Simulation summary

Formula  Space group  Case  Functional  Result
Zn3AlSb3  C2  no spin  r2SCAN+rVV10  calculated band gap 0.09 eV
hexagonal intermetallic LiPtPb  P6_3/mmc  -  a learned potential, on a structure that the potential relaxed and DFT didn't  volume by a learned potential, on a structure that it relaxed and DFT didn't 18.14 Å³ per atom; formation energy by a learned potential, on a structure that it relaxed and DFT didn't -0.357 eV per atom; energy above rivals by a learned potential, on a structure that it relaxed and DFT didn't 17 meV per atom
Ag2HfGeO5  P21/c  -  r2SCAN  calculated band gap 1.28 eV
rhombohedral FeSc3O6 (iron scandium oxide)  R3  -  r2SCAN+U  volume 11.3 Å³ per atom
SrAuSb  P-6m2  -  r2SCAN+rVV10  energy of formation -0.96 eV per atom
rhombohedral Fe9Si3O16  R3m  -  HSE06  calculated least direct gap 1.07 eV
Ni2InAlO5  C2/m  -  r2SCAN+U  largest atomic moment 1.70 μB; magnetisation 0.00 T; lead of parallel spins over the best other order -39.7 meV per magnetic atom
W3Be4B4  Immm  -  r2SCAN  energy above competing phases 203 meV/atom; cohesive energy 5.90 eV/atom; states at Fermi level 0.27 per eV per atom